Simulation summary

HInO₂ (Pnnm, #58) was studied in DFT-PBE (remark: doubtful: it includes the strain energy of another functional's geometry), where its energy relative to the Pmn21 phase equals 2.59 meV atom⁻¹.